[PBE+D3(BJ)] rock-salt InAs (Fm-3m): density of states within about 0.2 eV of the Fermi level = 0.604 states/eV per atom, mean Fermi velocity = 8.078 10⁵ m/s